Calculated properties

| compound | system | functional | remark | quadrupole coupling C_Q of ⁷¹Ga [MHz] |
|---|---|---|---|---|
| amorphous-phase InGaZnO4 | Ga atom (bonded to 5 O; 3.51 Å from the defect) at an O vacancy (charge 0; the missing O was bonded to 1 In, 1 Ga and 1 Zn; nearest metals Zn at 1.7 Å, Ga at 1.7 Å, In at 2.5 Å, Ga at 2.6 Å and In at 2.9 Å) | LAK on r²SCAN geometries | such values missed their lab check; a learned potential made the glass; includes a lasting rearrangement of the glass | -15.2 |